Computed values

Task: estimate the HSE06 (on a learned potential's structures, which DFT didn't relax again where its forces were small, with any size correction from that potential's own relaxations, and in HSE06's lattice) result for Ba2InAlO5 [P-6m2] (ion: O, by: vacancy, directions: 1) (remark: here with no correction for the supercell's size).
Answer: O vacancy migration barrier along the lowest-energy path (HSE06) 1.08 eV